Task: estimate the r2SCAN+rVV10 result for RbKPt (101) in Pnma (remark: perhaps lowered by a distortion).
Answer: specific surface energy 0.40 J/m2

Q: What does r2SCAN meta-GGA give for Zr3GeO8 (100) in I-42m?
A: The specific surface energy is 1.57 J/m2.

Q: What does r2SCAN+rVV10 give for the (411) surface of Tb4FeCr3O12 in P21/c?
A: The specific surface energy is 1.87 J/m2.

Task: estimate the r2SCAN+rVV10 result for CaCo2SiO6 (131) in C2/m (no spin).
Answer: specific surface energy 1.48 J/m2

Q: What does DFT (PBEsol) give for Ba3Al6Si2O16 (010) in C2 (remark: may be polar)?
A: The specific surface energy is 1.27 J/m2.

Q: What does r2SCAN meta-GGA give for the (201) surface of RuSeS in P213?
A: The specific surface energy is 1.43 J/m2.

Task: estimate the r2SCAN meta-GGA result for NbTcB3 (111) in Cmcm.
Answer: specific surface energy 2.49 J/m2

Q: What does r2SCAN meta-GGA give for antiperovskite tetrairon nitride (310)?
A: The specific surface energy is 1.98 J/m2.

Q: What does r2SCAN+rVV10 give for Tl2Ag2TeS (201) in P2_1/m?
A: The specific surface energy is 0.43 J/m2.

Task: estimate the DFT (PBEsol) result for Sc6SiN4 (110) in I4/mmm.
Answer: specific surface energy 1.17 J/m2

Task: estimate the r2SCAN meta-GGA result for the (20-21) surface of Pd3Pb2Sb in P63/mmc.
Answer: specific surface energy 0.79 J/m2

Task: estimate the r2SCAN meta-GGA result for SmNiC2 (102) in Amm2 (no spin).
Answer: specific surface energy 1.54 J/m2

Q: What does r2SCAN meta-GGA give for LiSn4 (20-21) in P-6m2?
A: The specific surface energy is 0.34 J/m2.

Task: estimate the r2SCAN meta-GGA result for Na4Tl4Al6Si6O24BrF (011) in P2.
Answer: specific surface energy 1.03 J/m2

Q: What does DFT (PBEsol) give for AgCu4CdSn2Te4Se4 (101) in P-42m?
A: The specific surface energy is 0.41 J/m2.

Q: What does r2SCAN meta-GGA give for the (21-31) surface of TaCuSi in P-62m?
A: The specific surface energy is 2.07 J/m2.